Calculated properties

1. Nb2Co3Cu [R-3m], neutral Cu-on-Nb antisite, 24-atom cell, from the pure elements: PET-OMat-S (machine-learned potential) defect formation enthalpy ΔHf 0.53 eV